Simulation summary

interfacial diffusion of Ta at the Ru(0001)/TiN(111) coincidence interface with N-terminated TiN, 16:13 heterointerface supercell, azimuthal angle 13.9°, misfit strain of 0.3% and 0.3% accommodated in TiN
functional: DFT-r2SCAN
remark: this method missed its lab check; an idealized interface
migration energy of the substitutional tantalum–ruthenium vacancy complex along [2-1-10]: 2.66 eV
migration energy of the substitutional tantalum–ruthenium vacancy complex along [01-10]: 2.66 eV

Ta diffusion along the (20-21)[1-210] symmetric tilt grain boundary in hcp Ru
functional: DFT-PBEsol
remark: the same calculation in r2SCAN missed its lab check
migration energy of the substitutional tantalum–ruthenium vacancy complex along [1-210]: 2.20 eV
migration energy of the substitutional tantalum–ruthenium vacancy complex along [10-1-4]: 3.48 eV